DFT results

Formula & Space group & Case & Theory & Remark & Result \\
\hline
monoclinic zirconium(IV) oxide & P2_1/c & F_i–Ga_Zr complex, charge 0, on the O site with 3 Zr at 2.05 to 2.16 Å, atom: O with 1 Ga at 2.00 Å and 3 Zr at 2.23 to 2.36 Å, 2.0 Å from the defect & r2SCAN ΔSCF & such values missed their lab check & core-level O 1s binding-energy shift (relative to the same site in the perfect crystal) 0.10 eV; core-level O 1s binding-energy shift (relative to the mean over O's sites in the perfect crystal) 0.32 eV; initial-state part of the O 1s shift (relative to the same site in the perfect crystal) 0.18 eV; final-state (screening) part of the O 1s shift (relative to the same site in the perfect crystal) -0.08 eV \\
Si0.75Ge0.25(001) channel strained to Si with HfO2/SiO2 as gate dielectric & - & O atom (bonded to 2 Si at 1.62 to 1.64 Å with an angle of 132°; 4.2 Å from the defect's centre; 0.9 Å into the amorphous SiO2 from the Si0.75Ge0.25/SiO2 interface at the channel's upper face) at a Si vacancy with added 2 H (charge 0; 2.5 Å into the Si0.75Ge0.25 from the Si0.75Ge0.25/SiO2 interface at the channel's upper face) in a stack & PBEsol ΔSCF on HSE06 geometries & atoms' shifts narrowly missed their lab check; one small model of the interface; the alloy is an ordered stand-in & core-level O 1s binding-energy shift (relative to the mean line inside the amorphous SiO2 on the channel's upper face without the defect) -0.62 eV; initial-state part of the O 1s shift (relative to the mean line inside the amorphous SiO2 on the channel's upper face without the defect) -0.13 eV; final-state (screening) part of the O 1s shift (relative to the mean line inside the amorphous SiO2 on the channel's upper face without the defect) -0.49 eV \\
(0001) face of wurtzite-structure ZnO after hydroxylation, carrying 5.6 OH bridges per nm² & - & O atom (in C3H9O3Sn; bonded to C and Sn, and to Zn of the surface) of the adsorbed product of the step O-H* + Sn(OMe)4 → O-Sn(OMe)3* + MeOH, adsorbed at a surface density of 0.92 × 10¹⁴ per cm² & PBEsol ΔSCF on r2SCAN+rVV10 geometries & not checked against measurements; the slab has an unscreened polarization field; the product may have lower forms & core-level O 1s binding-energy shift (relative to O bonded to C and Sn in gaseous Sn(OMe)4) -2.53 eV \\
all-amorphous Al2O3-on-InGaZnO4 stack & - & O atom (bonded to 3 Al at 1.78 to 1.89 Å; 2.9 Å from the defect's centre; 5.3 Å into the amorphous Al2O3 from the other interface) at an O vacancy with added Cl (charge +1; 5.2 Å into the amorphous Al2O3 from the interface) in a stack & PBEsol ΔSCF on HSE06 geometries & atoms' shifts narrowly missed their lab check; one small model of the interface & core-level O 1s binding-energy shift (relative to the mean line inside the amorphous Al2O3 without the defect) 0.72 eV; initial-state part of the O 1s shift (relative to the mean line inside the amorphous Al2O3 without the defect) 0.77 eV; final-state (screening) part of the O 1s shift (relative to the mean line inside the amorphous Al2O3 without the defect) -0.05 eV \\
Si4O5N2-on-silicon system with (001) substrate orientation & - & O atom (bonded to 2 Si at 1.64 to 1.65 Å with an angle of 153°; 2.5 Å from the defect's centre; 4.4 Å into the amorphous Si4O5N2 from the other interface) at a Si dangling bond (backed by two N and one O) with added OH (charge 0; 4.2 Å into the amorphous Si4O5N2 from the interface) in a stack & r2SCAN ΔSCF on HSE06 geometries & atoms' shifts narrowly missed their lab check; one small model of the interface & core-level O 1s binding-energy shift (relative to the mean line inside the amorphous Si4O5N2 without the defect) 0.34 eV \\
monoclinic HfO2 & P21/c & Mg on Hf's site next to Sn on Hf's site, charge -2, atom: O with 2 Hf at 2.09 to 2.21 Å, 1 Sn at 2.12 Å and 1 Mg at 2.28 Å, 2.1 Å from the defect & HSE06 ΔSCF on r2SCAN geometries & such values missed their lab check & core-level O 1s binding-energy shift (relative to the same site in the perfect crystal) -0.79 eV; core-level O 1s binding-energy shift (relative to the mean over O's sites in the perfect crystal) -0.53 eV \\
amorphous SiO2 on amorphous InGaZnO4 (model 2) & - & O atom (bonded to 1 Si at 1.64 Å, 1 In at 2.11 Å and 1 Zn at 2.18 Å; 2.9 Å from the defect's centre; 0.4 Å into the amorphous InGaZnO4 from the interface) at N on O's site with added H (charge 0; 0.6 Å into the amorphous InGaZnO4 from the interface) in a stack & r2SCAN ΔSCF on HSE06 geometries & atoms' shifts narrowly missed their lab check; one small model of the interface & core-level O 1s binding-energy shift (relative to the same atom without the defect) -0.09 eV \\
SiO2/Si(001) stack under +1.5% biaxial strain (tensile) & - & O atom (bonded to 2 Si at 1.63 to 1.70 Å with an angle of 148°; 2.2 Å from the defect's centre; 1.8 Å into the Si from the interface) at a Si vacancy (charge 0; 2.1 Å into the Si from the interface) in a stack & HSE06 ΔSCF & atoms' shifts narrowly missed their lab check; one small model of the interface; atoms move off their sites; includes this model's interface dipole & core-level O 1s binding-energy shift (relative to the mean line inside the amorphous SiO2 without the defect) -1.90 eV \\
all-amorphous HfO2-on-InGaZn4O7 stack & - & O atom (bonded to 1 Si at 1.70 Å, 1 Ga at 1.99 Å and 1 In at 2.14 Å; bonded to the added Si; 3.3 Å into the amorphous InGaZn4O7 from the interface) at Si on Zn's site with added H (charge +3; 3.7 Å into the amorphous InGaZn4O7 from the interface) in a stack & PBEsol ΔSCF on HSE06 geometries & atoms' shifts narrowly missed their lab check; one small model of the interface; includes a wider rearrangement of the stack & core-level O 1s binding-energy shift (relative to the same atom without the defect) 1.88 eV; initial-state part of the O 1s shift (relative to the same atom without the defect) 1.54 eV; final-state (screening) part of the O 1s shift (relative to the same atom without the defect) 0.34 eV \\
amorphous SiO2 terminated with 2.1 OSiMe3 and 2.1 OH per nm² & - & O atom (in C4H13HfO4; bonded to H, C and Hf) of reacted Hf(OMe)4 (turned into C4H13HfO4 (with H from the slab, on O)), adsorbed at a surface density of 0.69 × 10¹⁴ per cm² & PBEsol ΔSCF on r2SCAN+rVV10 geometries & not checked against measurements; one small patch, and a learned potential made the glass; the surface is metastable, as it has a lower form; other products may be lower & core-level O 1s binding-energy shift (relative to O bonded to C and Hf in gaseous Hf(OMe)4) 1.40 eV \\
clean α-Al2O3(0001) & - & O atom (bonded to C and Ti, and to Al of the surface; one of 3 alike) of intact adsorbed Ti(OMe)4, adsorbed at a surface density of 0.73 × 10¹⁴ per cm² & HSE06 ΔSCF on r2SCAN+rVV10 geometries & not checked against measurements & core-level O 1s binding-energy shift (relative to O bonded to C and Ti in gaseous Ti(OMe)4) 0.58 eV \\
amorphous In-Ga-Zn oxide (In:Ga:Zn = 1:1:4) & - & O atom (of those within 4 Å) whose 1s level changes most at an O vacancy holding two H (charge 0) & LAK ΔSCF on r2SCAN geometries & not checked against measurements; a learned potential made the glass; some sites include a lasting rearrangement of the glass & core-level O 1s binding-energy shift (relative to its element's mean in the defect-free film, mean over 6 sites) 0.09 eV; core-level O 1s binding-energy shift (relative to its element's mean in the defect-free film, lowest of 6 sites) -0.41 eV; core-level O 1s binding-energy shift (relative to its element's mean in the defect-free film, highest of 6 sites) 0.62 eV; scatter (1σ) of the core-level O 1s binding-energy shift (over 6 sites) 0.38 eV \\
amorphous Ga-Zn mixed oxide with a molar Ga-to-Zn ratio of 2:1 & - & O atom (neighbours Ga at 1.82 Å (which has 4 O), Ga at 1.94 Å (4 O), Ga at 1.95 Å (4 O); 1.69 Å from the defect) at an O vacancy (charge +2; the missing O was bonded to 2 Ga and 1 Zn; nearest metals Ga at 1.9 Å, Ga at 2.1 Å, Zn at 2.5 Å, Ga at 3.4 Å and Ga at 3.5 Å) & HSE06 ΔSCF on r2SCAN geometries & not checked against measurements; a learned potential made the glass; without the cell's charged background, about 0.2 eV higher per unit of positive charge & core-level O 1s binding-energy shift (relative to its element's mean in the defect-free film) 1.32 eV \\
amorphous InGaZnO_x (In/Ga/Zn molar ratio 3/1/1) & - & O atom (neighbours In at 2.09 Å (which has 4 O), In at 2.10 Å (5 O), Ga at 2.10 Å (5 O), In at 2.15 Å (6 O); 2.67 Å from the defect) at an O vacancy with one H 2.2 Å away (charge -1; as H on metal; the missing O was bonded to 4 In; the metals nearest to the vacant site are In at 1.8 Å, In at 2.0 Å, In at 2.4 Å, In at 2.6 Å and In at 3.7 Å) & r2SCAN ΔSCF & not checked against measurements; a learned potential made the glass; it may ionize in a larger cell; metals trap two of the electrons, and in HSE06 such forms are almost never as stable as charge +1; without the cell's charged background, about 0.2 eV higher per unit of positive charge & core-level O 1s binding-energy shift (relative to its element's mean in the defect-free film) -0.22 eV \\
W(110)/a-Al2O3/W(110) (+6.2 O/nm²) & - & O atom (bonded to 2 Al at 1.84 to 1.88 Å and 2 W at 2.14 to 2.23 Å; 2.8 Å from the defect's centre; 1.7 Å into the amorphous Al2O3 from the electrode's outer plane) at H on O's site (1.5 Å into the amorphous Al2O3 from the electrode's outer plane) in a stack & LAK ΔSCF on r2SCAN geometries & atoms' shifts narrowly missed their lab check; one small model of the interface; the stack has a lower, rebuilt form; includes a wider rearrangement of the stack; atoms move off their sites; the shift's zero is unsure by a few tenths of an eV & core-level O 1s binding-energy shift (relative to the mean line 3 to 5.5 Å from the metal in the amorphous Al2O3 without the defect) -0.70 eV \\
all-amorphous Al2O3-on-InGa3Zn2O8 stack & - & O atom (bonded to 1 Al at 1.84 Å and 2 Ga at 1.84 to 1.94 Å; 0.5 Å into the amorphous Al2O3 from the interface) in a stack & HSE06 ΔSCF & atoms' shifts narrowly missed their lab check; one small model of the interface & core-level O 1s binding-energy shift (relative to the mean line inside the amorphous Al2O3) 0.09 eV \\
InGaZnO4 in the amorphous phase & - & O atom (of a hydroxyl; neighbours Ga at 1.88 Å (which has 4 O), In at 2.23 Å (6 O); H at 0.992 Å; 0.99 Å from the defect) at interstitial H (charge +1; as a hydroxyl; nearest metals Ga at 2.5 Å, Ga at 2.5 Å, In at 2.8 Å, In at 2.8 Å and Ga at 3.2 Å) & HSE06 ΔSCF on r2SCAN geometries & a learned potential made the glass; includes a lasting rearrangement of the glass; without the cell's charged background, about 0.2 eV higher per unit of positive charge & core-level O 1s binding-energy shift (relative to its element's mean in the defect-free film) 0.71 eV \\
amorphous In-Zn mixed oxide with a molar In-to-Zn ratio of 5:1 & - & O atom (of a hydroxyl; neighbours Zn at 2.01 Å (which has 4 O), In at 2.17 Å (5 O); H at 0.968 Å; 0.97 Å from the defect) at interstitial H (charge +1; as a hydroxyl; nearest metals Zn at 2.4 Å, In at 2.7 Å, In at 2.8 Å, In at 3.0 Å and In at 3.5 Å) & HSE06 ΔSCF on r2SCAN geometries & a learned potential made the glass; without the cell's charged background, about 0.2 eV higher per unit of positive charge & core-level O 1s binding-energy shift (relative to its element's mean in the defect-free film) 1.25 eV \\
amorphous InGaZnO_x (In/Ga/Zn molar ratio 2/3/1) & - & O atom (neighbours Ga at 1.85 Å (which has 4 O), Ga at 1.86 Å (4 O), Zn at 2.01 Å (4 O)), sample 5, generated by quenching, no defect introduced & LAK ΔSCF on r2SCAN geometries & not checked against measurements; a learned potential made the glass & core-level O 1s binding-energy shift (relative to its element's mean in the defect-free film) 0.10 eV \\
clean (101)-oriented anatase-type TiO2 surface & - & O atom (bonded to N) of intact adsorbed N2O, adsorbed at a surface density of 0.86 × 10¹⁴ per cm² & r2SCAN ΔSCF on r2SCAN+rVV10 geometries & not checked against measurements; less sure, as electrons probably drifted into a level that the hole pulls down & core-level O 1s binding-energy shift (relative to O bonded to N in gaseous N2O) -1.00 eV; final-state (screening) part of the O 1s shift (relative to O bonded to N in gaseous N2O) -1.80 eV \\
all-amorphous Al2O3-on-InGaZn4O7 stack & - & O atom (bonded to 1 H at 0.99 Å, 1 Zn at 1.97 Å and 1 In at 2.16 Å; bonded to the added H; 6.3 Å into the amorphous InGaZn4O7 from the interface) at N on O's site with added H (charge +3; spin moment 1 μB; 5.8 Å into the amorphous InGaZn4O7 from the interface) in a stack & PBEsol ΔSCF on HSE06 geometries & atoms' shifts narrowly missed their lab check; one small model of the interface; the mean of any spin-split line; includes a wider rearrangement of the stack; atoms move off their sites & core-level O 1s binding-energy shift (relative to the same atom without the defect) 1.90 eV \\
m-phase ZrO2(010) film between TiN(001) contacts with 5.5 added oxygen atoms per square nanometer & - & O atom (bonded to 1 C at 1.30 Å, 1 Ti at 2.08 Å and 1 Zr at 2.18 Å; bonded to the added C; 1.7 Å into the monoclinic ZrO2(010) from the electrode's outer plane) at interstitial C (1.3 Å outside the electrode's outer plane) in a stack & r2SCAN ΔSCF & atoms' shifts narrowly missed their lab check; one small model of the interface; the shift's zero is unsure by a few tenths of an eV & core-level O 1s binding-energy shift (relative to the mean line 3 to 5.5 Å from the metal in the monoclinic ZrO2(010) without the defect) 2.07 eV \\
amorphous Al2O3 on amorphous SiO2 & - & O atom (bonded to 3 Al at 1.80 to 1.81 Å; 2.7 Å from the defect's centre; 0.5 Å into the amorphous Al2O3 from the interface) at interstitial H (charge -1; 1.4 Å into the amorphous SiO2 from the interface) in a stack & r2SCAN ΔSCF on HSE06 geometries & atoms' shifts narrowly missed their lab check; one small model of the interface & core-level O 1s binding-energy shift (relative to the same atom without the defect) -1.01 eV \\
amorphous ZrO2 on amorphous Al2O3 & - & O atom (bonded to 3 Al at 1.76 to 1.90 Å; 2.6 Å from the defect's centre; 3.0 Å into the amorphous Al2O3 from the interface) at interstitial H (charge -1; 3.1 Å into the amorphous Al2O3 from the interface) in a stack & PBEsol ΔSCF on HSE06 geometries & atoms' shifts narrowly missed their lab check; one small model of the interface; includes a wider rearrangement of the stack & core-level O 1s binding-energy shift (relative to the same atom without the defect) -0.63 eV; initial-state part of the O 1s shift (relative to the same atom without the defect) -0.62 eV; final-state (screening) part of the O 1s shift (relative to the same atom without the defect) -0.01 eV \\
bare, unpassivated (110) In0.5Ga0.5As & - & O atom (bonded to H and C) of intact adsorbed HCOOH, adsorbed at a surface density of 0.69 × 10¹⁴ per cm² & PBEsol ΔSCF on r2SCAN+rVV10 geometries & not checked against measurements; the alloy is an ordered stand-in; less sure, as electrons probably drifted into a level that the hole pulls down & core-level O 1s binding-energy shift (relative to O bonded to H and C in gaseous HCOOH) -1.92 eV \\
amorphous InGaZnO_x (In/Ga/Zn molar ratio 2/1/2) & - & O atom (neighbours Zn at 1.89 Å (which has 3 O), In at 2.05 Å (5 O), In at 2.13 Å (5 O); H at 2.23 Å; 1.83 Å from the defect) at an O vacancy with one H 3.5 Å away (charge -1; as H on metal; the missing O was bonded to 1 In, 1 Ga and 1 Zn; the metals nearest to the vacant site are Zn at 1.7 Å, In at 1.9 Å, In at 2.4 Å, Zn at 3.3 Å and In at 3.4 Å) & LAK ΔSCF on r2SCAN geometries & not checked against measurements; a learned potential made the glass; it may ionize in a larger cell; metals trap two of the electrons, and in HSE06 such forms are almost never as stable as charge +1; without the cell's charged background, about 0.2 eV higher per unit of positive charge & core-level O 1s binding-energy shift (relative to its element's mean in the defect-free film) -0.71 eV \\
amorphous Ga-Zn mixed oxide with a molar Ga-to-Zn ratio of 1:2 & - & O atom (neighbours Ga at 1.92 Å (which has 4 O), Zn at 1.99 Å (4 O), Zn at 2.00 Å (4 O), Zn at 2.01 Å (4 O)), sample 7, generated by quenching, no defect introduced & r2SCAN ΔSCF & not checked against measurements; a learned potential made the glass & core-level O 1s binding-energy shift (relative to its element's mean in the defect-free film) 0.19 eV \\
alpha-quartz germanium(IV) oxide & P3_121 & H_i–V_Ge complex, charge -3, atom: O with 1 Ge at 1.69 Å, 1.5 Å from the defect & PBEsol ΔSCF on r2SCAN geometries & such values missed their lab check; an unsure alignment & core-level O 1s binding-energy shift (relative to the perfect crystal) -3.75 eV \\
rhombohedral perovskite lanthanum aluminium oxide & - & H_i–Mg_Al complex, charge -2, atom: O with 1 Al at 1.83 Å, 1 Mg at 2.06 Å and 4 La at 2.30 to 3.13 Å, 2.0 Å from the defect & r2SCAN ΔSCF & such values missed their lab check & core-level O 1s binding-energy shift (relative to the perfect crystal) -1.03 eV; initial-state part of the O 1s shift (relative to the perfect crystal) -0.89 eV; final-state (screening) part of the O 1s shift (relative to the perfect crystal) -0.14 eV \\
In2O3 in the amorphous phase & - & O atom (of a hydroxyl; neighbours In at 2.14 Å (which has 5 O), In at 2.28 Å (5 O), In at 2.34 Å (6 O); H at 1.027 Å; 1.03 Å from the defect) at interstitial H (charge +1; as a hydroxyl; nearest metals In at 2.6 Å, In at 2.7 Å, In at 2.7 Å, In at 2.9 Å and In at 2.9 Å) & LAK ΔSCF on r2SCAN geometries & a learned potential made the glass; without the cell's charged background, about 0.2 eV higher per unit of positive charge & core-level O 1s binding-energy shift (relative to its element's mean in the defect-free film) 1.33 eV \\
amorphous In-Zn mixed oxide with a molar In-to-Zn ratio of 1:1 & - & O atom (of a hydroxyl; neighbours In at 2.26 Å (which has 5 O), In at 2.27 Å (6 O), In at 2.37 Å (6 O); H at 0.978 Å; 0.98 Å from the defect) at interstitial H (charge +1; as a hydroxyl; nearest metals In at 2.6 Å, In at 2.7 Å, In at 2.7 Å, In at 2.8 Å and In at 2.9 Å) & LAK ΔSCF on r2SCAN geometries & a learned potential made the glass; without the cell's charged background, about 0.2 eV higher per unit of positive charge & core-level O 1s binding-energy shift (relative to its element's mean in the defect-free film) 2.19 eV \\
amorphous In-Ga mixed oxide with a molar In-to-Ga ratio of 2:1 & - & O atom (of those within 4 Å) whose 1s level changes most at interstitial H (charge -1) & LAK ΔSCF on r2SCAN geometries & not checked against measurements; a learned potential made the glass; without the cell's charged background, about 0.2 eV higher per unit of positive charge; some sites aren't minima in HSE06; some sites include a lasting rearrangement of the glass; most sites probably have a lower form & core-level O 1s binding-energy shift (relative to its element's mean in the defect-free film, mean over 32 sites) -0.33 eV; core-level O 1s binding-energy shift (relative to its element's mean in the defect-free film, lowest of 32 sites) -0.90 eV; core-level O 1s binding-energy shift (relative to its element's mean in the defect-free film, highest of 32 sites) 0.53 eV; core-level O 1s binding-energy shift (relative to its element's mean in the defect-free film, mean over the 10 sites where it's bonded to 2 In and 1 Ga) -0.54 eV; core-level O 1s binding-energy shift (relative to its element's mean in the defect-free film, mean over the 3 sites where it's bonded to 2 In and 2 Ga) -0.25 eV; core-level O 1s binding-energy shift (relative to its element's mean in the defect-free film, mean over the 6 sites where it's bonded to 3 In) -0.26 eV \\